Calculated properties

FeCo5Zn2 (I4/mmm) was studied in MS-PBEl, where its total magnetic moment per atom equals 1.31 Bohr magnetons per atom.